At the r2SCAN level, a (100)-oriented dittmarite-type KH2NiPO5 surface (11.0-Å-thick slab) shows a specific surface energy of 0.56 J/m².